| Compound | Case | Functional | Result |
|---|---|---|---|
| α-cristobalite SiO2(101) with 4.9 Q3 silanols (single Si-OH) per nm² | reaction O-SiMe3* + H → O-SiMe2* + CH4 (ligand's removal by a hydrogen atom; following O-H* + SiMe3(NMe2) → O-SiMe3* + HNMe2; the grafted Si is bonded to one O of the surface), 1.63 nm² cell | r2SCAN+rVV10 | zero-point correction to the activation barrier (from the adsorbed state) 0.12 eV; zero-point correction to the transition-state energy (relative to the separated reactants) 0.12 eV; zero-point correction to the adsorption energy before reaction 0.00 eV; zero-point correction to the reaction energy (from the separated reactants to the separated products) 0.19 eV |
| (111)-oriented silicon in which every top surface atom carries one H atom | etch step (*Si)GeH2(OH) → *SiH + GeH(OH)(g) (GeH(OH) leaving), 1.15 nm² cell | r2SCAN+rVV10 | zero-point correction to the activation barrier -0.06 eV; zero-point correction to the reaction energy (to the separated products) -0.06 eV |